## Sr2NiAgN (P4/mmm)
r²SCAN results
magnitude of CQ(N): 0.706 MHz
N NQR frequency ν_NQR (highest line): 0.530 MHz

## Ra2Cu(OH)6 (P2_1/c)
r2SCAN+U results
magnetisation μ0M: 0.067 T

## FrK2Ga9 (I-4m2)
r²SCAN results
electron effective mass in the ab plane: 0.50 m_e
me* along c: 0.35 m_e

## ScRhAu4 (C2/m)
r²SCAN results
reflectance at 450 nm: 50 %
reflectance at 550 nm: 53 %
reflectance at 633 nm: 54 %
reflectance at 650 nm: 53 %

## CuBr2 (C2/m)
r2SCAN+rVV10 results
bulk modulus: 20 GPa

## Ca2Pt5Cu2In (P4/mbm)
r²SCAN results
density of electronic states at εF: 0.39 per eV per atom

## MgTi2Pd9 (P4/mmm)
r²SCAN results
product of resistivity and electron mean free path along the least favourable axis: 27.7 ×10⁻¹⁶ Ω m²

## Ba3LuYS6 (R-3c)
r2SCAN+rVV10 results
Bader volume averaged over Ba sites: 26.6 Å3
Bader volume averaged over Lu sites: 13.1 Å3
Bader volume averaged over Y sites: 15.5 Å3
Bader volume averaged over S sites: 31.4 Å3

## Sc4AgAu3 (R-3m)
r²SCAN results
real part of the dielectric constant at a wavelength of 633 nm: -2.9
imaginary part of the dielectric constant at a wavelength of 633 nm: 6.2

## SrLaAl4 (F-43m)
r²SCAN results
L* (CIELAB colour): 83
colour parameter a*: -4
b*: 5
chroma C*: 7

## Y5CTe4 (I4)
r2SCAN+rVV10 results
mean net atomic charge of Y from Bader analysis: 1.67 e
mean net atomic charge of C from Bader analysis: -2.41 e
mean net atomic charge of Te from Bader analysis: -1.48 e

## Sr2MgCrN4 (Pmmn)
r²SCAN results
dNN(Cr–N): 1.73 Å
dNN(Mg–N): 2.04 Å
dNN(Sr–N): 2.53 Å

## Li3Ce2PuS6 (C2/m)
r²SCAN results
n-type DOS effective mass: 11 m_e
effective conduction band density of states (300 K): 8.7e+20 cm⁻³
separation between the lowest conduction band and the next one of the same spin: 0.03 eV
absolute energy difference between the majority- and minority-spin conduction band edges: 0.59 eV
effective mass (holes): 38 m_e
mh* (DOS): 14 m_e

## tetragonal NaTaO3
HSE06 results
calculated smallest direct gap: 4.20 eV
calculated Eg^SOC: 3.66 eV
calculated direct band gap with SOC: 4.18 eV
experimental value: NaTaO3 (orthorhombic perovskite, Pnma): band gap = 4.0 eV; NaTaO3 (perovskite, Pnma): band gap = 4.0 eV (approximate)

## La2RhIr3Sn4 (P-4m2)
r²SCAN results
per-atom electron population of the occupied Ir(5d) states: 8.2
iridium 5d band centre (filled states only, Fermi level at zero): -2.55 eV
per-atom electron population of the occupied Sn(5s) states: 1.3
tin 5s band centre (filled states only, Fermi level at zero): -8.00 eV
per-atom electron population of the occupied Sn(5p) states: 2.6
tin 5p band centre (filled states only, Fermi level at zero): -3.37 eV

## ScIr2Zn (P4/mmm)
r²SCAN results
interband imaginary permittivity ε″ at 0.5 eV: 20
interband imaginary permittivity ε″ at 0.75 eV: 9.7
interband imaginary permittivity ε″ at 1 eV: 9.4
interband imaginary permittivity ε″ at 1.25 eV: 12
interband imaginary permittivity ε″ at 1.5 eV: 14
interband imaginary permittivity ε″ at 2 eV: 24